DFT results

DD-RSH-CAM with spin-orbit coupling predicts that rhombohedral CdGa₄As₄S [R3m] has a calculated bandgap of 1.39 eV. r2SCAN gives the (210) surface of Nb3C [Pmmn] an E_vac − EF of 3.94 eV. DD-r2SCANH with spin-orbit coupling predicts that tetragonal MgCdGe₂P₄ [I4̄] has an Eg^dir − Eg (DD-r2SCANH) of 0.03 eV. r2SCAN gives orthorhombic NbNiSi₂ [Pnma] a cell volume per atom of 14.3 Å3/atom. r2SCAN predicts that the (112) surface of SrTe2 [I4/mcm] has a VBM depth below vacuum of 4.11 eV. r2SCAN gives the cubic SrZrO₃ (110) surface a γ_surf of 1.17 J m-2. Boltzmann equation in r2SCAN+rVV10, with Cu's mass set to 107.9 predicts that monoclinic AgCuIn₂Te₂Se₂ [C2] (temperature: 300, mass of: Cu, mass: 107.9) has a share of κ_lat due to interband phonon tunnelling at 300 K (r2SCAN, Boltzmann equation, mass substitution on one element) of 4.37 %, a Γ_4ph/Γ_total of heat-carrying phonons at 300 K (r2SCAN, BTE, mass of one element changed) of 25.8 %, a Λ50 at 300 K (phonon BTE, r2SCAN, mass of one element changed) of 97.6 nm, a κph,a (300 K, r2SCAN BTE, modified mass for one atomic species) of 2.11 W/(m·K), a κL along b at 300 K (r2SCAN, phonon BTE, modified mass for one element) of 1.87 W/(m·K) and a κL along c at 300 K (r2SCAN BTE, mass of one atomic species changed) of 2.31 W/(m·K). an independent-particle absorption spectrum (r2SCAN+rVV10, shifted to HSE06's gap) predicts that tetragonal InAlSb₂ [P4̄m2] has a calculated absorption onset relative to the band gap of 0.10 eV, a double refraction for 589 nm light of 0.048 and an optical constant n at 589 nm of 4.37. r2SCAN+rVV10 gives the (001) surface of V6O11 [P-1] an E_vac − EF of 4.76 eV. Boltzmann equation in r2SCAN+U, with Ga's mass set to 52 predicts that orthorhombic GaVO₄ [Cmcm] (temperature: 300, mass of: Ga, mass: 52.0) has a directionally averaged κL at 300 K from the r2SCAN+U phonon BTE with one element's mass altered of 13.59 W/(m·K), a largest principal value of the r2SCAN+U BTE lattice thermal conductivity tensor at 300 K after mass substitution on one element of 16.47 W/(m·K), a smallest principal value of the lattice thermal conductivity tensor at 300 K from the Boltzmann transport equation with r²SCAN+U and a modified mass for one element of 11.73 W/(m·K), a r²SCAN+U Boltzmann-transport phonon thermal conductivity anisotropy factor (maximum/minimum) at 300 K with one element's atomic mass altered of 1.40, an average isotopically pure lattice thermal conductivity at 300 K (BTE, r2SCAN+U, atomic mass of one element modified) of 13.65 W/(m·K) and a mean relative phonon linewidth at 300 K (BTE, r2SCAN+U, one element's mass changed) of 1.52 %. PBE0 predicts that tetragonal BaTe₃ [P4̄2₁m] has a ΔHf of -1.05 eV/atom. ensemble Monte Carlo (on r2SCAN's valleys corrected by HSE06, with an input set by hand) gives orthorhombic Ba₂ZnAs₂ [Ibam] (bands: hse06, direction: fastest, kelvin: 300, field: 100, length: 50, screening: 0.022) (remark: with an input chosen by hand) a peak drift velocity vp of electrons of 0.40 10⁷ cm/s, a field E at which electron vd reaches 90% of v_max of 43 kV/cm, a percentage fall in electron velocity from its maximum on doubling the field of 16 %, an electron vd (100 kV/cm) of 0.37 10⁷ cm/s, a mean electron energy ⟨E⟩ (F = 100 kV/cm) of 0.324 eV and an electron v_avg from x = 0 to 50 nm under an applied field of 100 kV/cm of 0.58 10⁷ cm/s. r2SCAN predicts that the (013) surface of MgSiAsP [I212121] has a γ_surf of 0.86 J m-2. r2SCAN gives Heusler Co₂HfSn [Fm3̄m] a ΔHf of -0.40 eV/atom. Boltzmann equation in r2SCAN, with Cd's mass set to 9 gives tetragonal CdBe₄Te₅ [I4̄m2] (temperature: 300, mass of: Cd, mass: 9.0) a r2SCAN Boltzmann-transport lattice thermal conductivity κ_lat at 300 K, averaged over x, y and z, with the mass of one element artificially changed of 21.80 W/(m·K), a largest principal value of the r2SCAN BTE lattice thermal conductivity tensor at 300 K with the mass of one element artificially altered of 26.39 W/(m·K), a smallest principal component of the lattice thermal conductivity tensor at 300 K from the Boltzmann transport equation with r²SCAN and a modified mass for one element of 12.61 W/(m·K), a ratio of κph along the most conductive direction to that along the least conductive at 300 K with one element assigned a different mass (Boltzmann transport, r²SCAN meta-GGA) of 2.09, a r2SCAN BTE isotope-pure κph at T = 300 K, averaged over directions, with one element assigned a different mass of 26.46 W/(m·K) and a mean fractional linewidth ⟨Γ/ω⟩ at T = 300 K from the phonon BTE (r2SCAN, one element assigned a different mass) of 0.54 %. Meep, on r2SCAN gives tetragonal MgZr₂Ag [P4mm] an image contrast of the mask's dense lines of 93.7 % and a reticle-induced offset in best focus between two pitches of 10.9 nm. r2SCAN predicts that rhombohedral La₂PSe [R3̄m] has a r2SCAN resistivity of a square wire of width 8 nm at 300 K, including any spin-orbit correction of 44.3 micro-ohm cm, a Drude relaxation time at 300 K (r2SCAN, with any spin-orbit correction) of 14.4 fs, a r2SCAN Ziman electron-phonon resistivity at 77 K, SOC-corrected where applicable of 3.42 micro-ohm cm, a ħω_p (r2SCAN, incl. any SOC correction) of 4.01 eV, a temperature coefficient of the phonon-limited resistivity at 300 K (r2SCAN, with any spin-orbit correction) of 0.361 % per K and a ρ_max/ρ_min over directions (r2SCAN, SOC-corrected where applicable) of 1.19. r2SCAN+rVV10 gives CsCl-type LiMg a modulus of rigidity of 18 GPa and a Young modulus of 45 GPa. r2SCAN predicts that the monoclinic BaCuInF₇ (112̄) surface [C2/c] has a γ_surf of 0.55 J m-2. HSE06 predicts that rhombohedral V₃MoO₆ [R32] has a calculated bandgap of 1.59 eV. r2SCAN gives orthorhombic BaZn₂As₂ a lattice thermal conductivity along the a axis at 300 K from the Boltzmann transport equation with r2SCAN of 1.73 W/(m·K), a lattice thermal cond. κ_latt ∥ b (T = 300 K, r2SCAN, Boltzmann eq.) of 2.95 W/(m·K), a lattice thermal conductivity κL in the c direction at 300 K from the phonon BTE with the r2SCAN functional of 1.93 W/(m·K), a r2SCAN BTE mean free path Λ50 at 50% thermal conductivity accumulation at 300 K of 25.3 nm, a direction-averaged phonon thermal conductivity of the isotopically pure crystal at 300 K from the Boltzmann transport equation with r2SCAN of 2.22 W/(m·K) and a 4-phonon to total scattering rate ratio for heat-carrying modes (phonon BTE, r2SCAN, 300 K) of 6.0 %. full matrix elements in PBEsol, on HSE06's bands gives chalcopyrite-type NaPN₂ an electron mobility calculated with full electron–phonon matrix elements of 46 cm²/Vs. HSE06, of the electrons alone, at long wavelengths predicts that tetragonal Ag₃SbO₄ [P4₁22] has a birefringence of 0.006 and a RI of 2.212. r2SCAN predicts that Ca3MoO6 [R-3] has a ΔHf of -2.95 eV/atom.